Calculated properties

compound & space group & functional & remark & speed of sound (longitudinal, polycrystalline) [km/s] & transverse wave speed c$_{T}$ in a polycrystalline solid [km/s] & θ$_{D}$^el [K] \\
\hline
quadruple perovskite SrCu$_{3}$Sn$_{4}$O$_{12}$ & - & MACE-MPA-0 (machine-learned potential) & - & 6.480 & 3.472 & 506.6 \\
NaPrRuH6 & F-43m & SevenNet-0 (machine-learned potential) & - & 4.212 & 2.152 & 327.3 \\
PuTe & Pm-3m & HSE06 & doubtful & 2.193 & 1.012 & 110.8 \\